Simulation summary

r2SCAN+rVV10 gives SiAs4Te7 in P-3m1, #164 a bulk modulus of 38 GPa.